Formula, Space group, Case, Theory, Remark, Result
CrFeAs, "P4/nmm, No. 129", "(001) surface, film thickness 11.7 Å", GGA-PBEsol, doubtful, density of states within about 0.2 eV of the Fermi level 0.844 states/eV per atom; spin polarisation near the Fermi level 26.97 %; largest spin moment on one atom 2.247 μB
TaVNb2O10, "Cm, No. 8", -, LDA+U, doubtful: it includes the strain energy of another functional's geometry, energy of mixing from TaNbO5 and VNbO5 in the C2/m structure 12.81 meV/atom
Ti3Pt2NiGe3, "I-4m2, No. 119", "(100) surface, film thickness 6.2 Å", GGA-PBE, -, surface energy 1.9 J/m²
InGaO2, -, sheet, r²SCAN, -, calculated band gap 0.0 eV